Calculated properties

Compound; Space group; System; Theory; Remark; Maximum zone-center phonon frequency (no LO-TO splitting) [cm^-1]
MgCuO2 (magnesium copper oxide); Cmme; uniaxial strain ε = -3% along [010]; SevenNet-0 (machine-learned potential); without LO-TO splitting; 555
La4RuCu intermetallic; Cmmm; -; PET-OMat-S (machine-learned potential); without LO-TO splitting; 144